1. rutile tin dioxide, point defect Si_Sn, charge 0, atom: Sn with 6 O at 2.04 to 2.11 Å, 3.1 Å from the defect: HSE06 ΔSCF on r2SCAN geometries (remark: such values missed their lab check, which had only other elements) change in tin 3d binding energy from its perfect-crystal value 0.14 eV